Q: What does r2SCAN give for P2SSc3 (Immm, No. 71)?
A: The ρph(300 K) along the best-conducting direction (r2SCAN) is 13.35 μΩ cm.

Task: estimate the r2SCAN result for C3Hf2Zr2 (C2/c, No. 15).
Answer: ρph(300 K) along the best-conducting direction (r2SCAN) 17.92 μΩ cm, resistivity anisotropy ρ_max/ρ_min (r2SCAN) 1.49, r2SCAN electron-phonon resistivity at 77 K in the Ziman approximation 1.89 μΩ cm, r2SCAN phonon-limited TCR at 300 K 0.469 % per K, Drude relaxation time at 300 K (r2SCAN) 20.9 fs and intraband plasma energy at the r2SCAN level 3.24 eV

Q: What does r2SCAN give for CaCu4Ga (P-6m2)?
A: The ρph(300 K) along the best-conducting direction (r2SCAN) is 5.92 μΩ cm.

Task: estimate the r2SCAN result for GaS3Sc4 (I4/mmm, No. 139).
Answer: ρph(300 K) along the best-conducting direction (r2SCAN) 23.45 μΩ cm, resistivity anisotropy ρ_max/ρ_min (r2SCAN) 1.02, r2SCAN electron-phonon resistivity at 77 K in the Ziman approximation 2.36 μΩ cm, r2SCAN phonon-limited TCR at 300 K 0.391 % per K, Drude relaxation time at 300 K (r2SCAN) 17.9 fs and intraband plasma energy at the r2SCAN level 3.39 eV

Task: estimate the r2SCAN result for O7Sc5 (C2/m, No. 12).
Answer: ρph(300 K) along the best-conducting direction (r2SCAN) 27.27 μΩ cm

Q: What does r2SCAN give for PdAu (I41/amd)?
A: The ρph(300 K) along the best-conducting direction (r2SCAN) is 3.34 μΩ cm, the resistivity anisotropy ρ_max/ρ_min (r2SCAN) is 1.23, the r2SCAN electron-phonon resistivity at 77 K in the Ziman approximation is 0.66 μΩ cm, the r2SCAN phonon-limited TCR at 300 K is 0.350 % per K, the Drude relaxation time at 300 K (r2SCAN) is 62.4 fs and the intraband plasma energy at the r2SCAN level is 4.70 eV.

Q: What does r2SCAN give for Ca3In4Y (Im-3m, No. 229)?
A: The ρph(300 K) along the best-conducting direction (r2SCAN) is 19.01 μΩ cm, the resistivity anisotropy ρ_max/ρ_min (r2SCAN) is 1.00, the r2SCAN electron-phonon resistivity at 77 K in the Ziman approximation is 4.07 μΩ cm, the r2SCAN phonon-limited TCR at 300 K is 0.343 % per K, the Drude relaxation time at 300 K (r2SCAN) is 8.6 fs and the intraband plasma energy at the r2SCAN level is 5.48 eV.

Task: estimate the r2SCAN result for L12 MgAg3 (Pm-3m).
Answer: ρph(300 K) along the best-conducting direction (r2SCAN) 3.02 μΩ cm

Task: estimate the r2SCAN result for HgY (Pm-3m, No. 221).
Answer: ρph(300 K) along the best-conducting direction (r2SCAN) 32.14 μΩ cm, resistivity anisotropy ρ_max/ρ_min (r2SCAN) 1.00, r2SCAN electron-phonon resistivity at 77 K in the Ziman approximation 7.14 μΩ cm, r2SCAN phonon-limited TCR at 300 K 0.341 % per K, Drude relaxation time at 300 K (r2SCAN) 6.4 fs and intraband plasma energy at the r2SCAN level 4.87 eV

Q: What does r2SCAN give for C2HfNb (R-3m, No. 166)?
A: The ρph(300 K) along the best-conducting direction (r2SCAN) is 19.81 μΩ cm.

Q: What does r2SCAN give for HfN4Sc5 (C2/m, No. 12)?
A: The ρph(300 K) along the best-conducting direction (r2SCAN) is 19.51 μΩ cm.

Task: estimate the r2SCAN result for Y8ZrN6 (R-3).
Answer: ρph(300 K) along the best-conducting direction (r2SCAN) 27.25 μΩ cm